{"compound": "Heusler Fe2VGa", "system": "neutral vacancy on the Ga sublattice (v_Ga), Ga-rich", "method": "DFT (r2SCAN)", "remark": "ends as Fe on Ga's site beside a vacancy of Fe", "ΔEf without atomic relaxation [eV]": 4.06, "ΔM_tot [μ_B]": 1.8}
{"compound": "LiN3 (lithium nitride)", "space_group": "C2/m", "system": "S at the N position (S_N), site 4i at 0.38 0 0.26", "method": "hybrid DFT (HSE06)", "remark": "further charges may be stable", "(+1/0) defect level above the top of the valence band [eV]": 2.15, "(+1/0) defect level below the bottom of the conduction band [eV]": 2.87, "(0/-1) defect level above the top of the valence band [eV]": 2.81, "(0/-1) defect level below the bottom of the conduction band [eV]": 2.21}
{"compound": "ZnSbO2Br", "space_group": "P2_1/m", "method": "r2SCAN+rVV10", "exfoliation energy (E_exf) [meV/Å²]": 26.6, "E_exfoliation [meV per atom]": 75, "IE (monolayer) [eV]": 6.93}
{"compound": "Nd3FeGaSe7", "space_group": "P63", "system": "(11-20) surface, ending in Nd over Nd and Se, from the bulk band edges", "method": "hybrid DFT (HSE06)", "remark": "4f levels left out", "ionization potential [eV]": 4.53}
{"compound": "BaNb0.25Sn0.75O3", "space_group": "Pm-3m", "system": "substitutionally disordered alloy", "method": "DFT (r2SCAN)", "average nearest-neighbor distance d(Nb–O) [Å]": 2.05, "average nearest-neighbor distance d(Sn–O) [Å]": 2.08}
{"compound": "Sn0.762Cr0.238Se2", "space_group": "P-3m1", "system": "substitutionally disordered alloy", "method": "r2SCAN+rVV10", "mean absolute spin magnetic moment within Cr atomic spheres [μ_B]": 2.83, "mean absolute spin magnetic moment within Se atomic spheres [μ_B]": 0.06}
{"compound": "Gd2ZnO4 (gadolinium zinc oxide)", "space_group": "C2/m", "system": "(311)-oriented surface, top layer Gd2ZnO, then 3 O, from the bulk band edges", "method": "DFT (r2SCAN)", "ionization potential [eV]": 5.09}
{"compound": "Ca2YSbO6", "space_group": "R-3", "system": "(01-12)-oriented surface, top layer CaO, then CaO, from the bulk band edges", "method": "hybrid DFT (HSE06)", "ionization potential [eV]": 5.83}